DFT results

Task: estimate the hybrid DFT (HSE06) result for kyawthuite (BiSbO4).
Answer: theoretical Eg^dir 4.57 eV

As measured, WK3O3F3 (monoclinic, Cm) has a band gap of 4.3 eV (298 K, minimum energy of interband transitions).
Q: What does r2SCAN+rVV10 give for WK3O3F3 in I4mm?
A: The theoretical Eg^dir is 1.02 eV.

Q: What does DFT (r2SCAN) give for SrLi6ON2 in P-6m2?
A: The theoretical Eg^dir is 2.62 eV.

Task: estimate the rev-vdW-DF2 result for ordered Sn0.5Ge0.5Te in Cm.
Answer: theoretical Eg^dir 0.43 eV